Calculated properties

When HfCl4 adsorbed on a full inhibitor layer of aniline (bound by aniline → C6H6N* + H*; 2.7 per nm²), less one molecule per cell, on bare NiSi(010), in the setting Pnma, whose b is the shortest axis (1.13 nm² cell) is calculated with r²SCAN+rVV10 (remark: the slab has a lower form), the closest Cl···Ni contact, Cl of the molecule to Ni of the surface is 2.44 Å, the closest Hf···Si contact, Hf of the molecule to Si of the surface is 2.70 Å, the vertical distance of the precursor's Hf above the undisturbed layer's highest heavy atom is -2.0 Å and the Bader charge of the adsorbate is -0.38 e.